DFT results

SrPt2InSb (P21/m), (010) surface, 6.8 Å film by HISS+SOC => work function 3.9 eV